Simulation summary

- Sc_Hf point defect close to the interface of amorphous HfO<sub>2</sub> on amorphous InGaZn<sub>4</sub>O<sub>7</sub>, 0.7 Å from interface 1 into the amorphous HfO<sub>2</sub> layer, 5 O neighbours, Fermi level at the valence-band maximum of amorphous InGaZn<sub>4</sub>O<sub>7</sub>, elemental references hcp Sc and hcp Hf: HSE06 (remark: one site in one model; a hybrid's energy for a metal is a doubtful reference; not checked against measurements) formation energy of the +1 charge state 0.26 eV, formation energy of the 0 charge state 1.88 eV, formation energy of the -1 charge state 3.31 eV
- ordered AlSb<sub>0.125</sub>As<sub>0.875</sub> (F-43m), zinc atom occupying an aluminum lattice site (ZnAl), ordered alloy, 16e site, 3 As + 1 Sb neighbours at a mean 2.49 Å, pure elements as reservoirs: r2SCAN with HSE06 band edges (remark: not checked against measurements) E<sub>form</sub> (E<sub>F</sub> at midgap) 0.89 eV, energetically most favorable charge state, Fermi level halfway between VBM and CBM -1 e